- Al1 Ga1 Y1 [Pnma]: DFT (r2SCAN) color coordinate L* 78, color coordinate a* 0.00, b* value 0.00, C* 0.00
- Br6 Ce1 Sr1 [C2/c]: r2SCAN+rVV10 electron effective mass m_n* (density of states) 40 m_0, electron effective density of states (Nc) at 300 K 6.3e+21 cm^-3, energy offset of the second conduction band from the first 0.00 eV, m_h* 4.9 m_0, in-plane hole effective mass m*_h,∥ 10 m_0, hole DOS effective mass 6.3 m_0
- Cl6 Na2 Pa1 [P42/mnm]: hybrid DFT (HSE06) theoretical minimum direct band gap 3.47 eV
- Al3 Ba1 Ga1 [I4mm]: DFT (r2SCAN) formation energy per atom -0.36 eV per atom